| Compound | Symmetry | Case | Method | Mean radial displacement of the defect's first coordination shell (positive outward) [Å] | Largest displacement of a host atom [Å] |
|---|---|---|---|---|---|
| wurtzite magnesium oxide | - | neutral missing Mg atom, 36-atom cell | DFT-PBEsol | 0.231 | 0.317 |
| rutile-type zirconia | - | neutral missing O atom, 24-atom cell | DFT-PBEsol | 0.009 | 0.053 |
| NiS | P-3m1 | neutral Ni vacancy, 36-atom cell | DFT-PBE | -0.045 | 0.187 |
| NbMoC2 | Pmm2 | neutral C vacancy (next to 4 Mo and 2 Nb), 32-atom cell | DFT-r2SCAN | 0.050 | 0.053 |
| La2Ni2In | P4/mbm | neutral Ni vacancy, 30-atom cell | DFT-PBEsol | 0.043 | 0.127 |
| tantalum tungsten silicide (TaW₂Si₆) | Fmmm | neutral missing W atom, 27-atom cell | DFT-PBE | -0.034 | 0.058 |
| GaIn₃N₃As | P3m1 | neutral missing N atom (next to 3 Ga and 1 In), 32-atom cell | DFT-r2SCAN | -0.006 | 0.447 |
| HfGe₂SiO₈ | P2 | neutral missing Ge atom (site 1 of 2), 24-atom cell | DFT-PBE | 0.211 | 0.361 |
| β-diniobium nitride | P3̄1m | neutral missing N atom (site 2 of 2), 27-atom cell | DFT-PBEsol | 0.013 | 0.036 |
| Sn₂PbSSe₂ | P3̄m1 | neutral missing Sn atom, 24-atom cell | DFT-PBEsol | 0.140 | 0.279 |
| trirutile zinc antimonate | - | neutral missing Zn atom, 36-atom cell | DFT-PBEsol | 0.022 | 0.076 |
| Mg₂GeSiN₄ | Pc | neutral antisite Ge on the Si sublattice, 32-atom cell | DFT-PBE | 0.102 | 0.112 |
| Cu5Zn8 | I-43m | neutral Zn vacancy (12-fold site), 26-atom cell | DFT-PBE | -0.105 | 0.422 |
| InGaAlN3 | P3m1 | neutral N vacancy (next to 3 Al and 1 Ga), 36-atom cell | DFT-PBEsol | 0.060 | 0.180 |
| GeSi₂N₄ | P2₁/m | neutral antisite Ge on the Si sublattice (site 2 of 2), 28-atom cell | DFT-PBE | 0.077 | 0.086 |
| intermetallic IrCoCu₂Al₄ | Cmm2 | neutral missing Al atom (site 3 of 3), 32-atom cell | DFT-PBEsol | -0.030 | 0.097 |